Crystal & Symmetry & System & Method & Remark & γ$_{surf}$ [J/m2] \\
\hline
HfGa2Al & I-4m2 & (112) surface & r²SCAN & - & 1.5 \\
Mg12 Se13 Te13 Tl2 Zn12 & P1, triclinic & (2$\bar{1}$1) slab & r²SCAN & may be polar & 0.5 \\